{"compound": "Cd₄TeS₃", "space_group": "#160", "method": "the study of doping limits (r²SCAN+rVV10, against HSE06's band edges)", "n-type Fermi-level limit below E_C [eV]": -0.53, "p-type doping limit above the VBM [eV]": -0.72}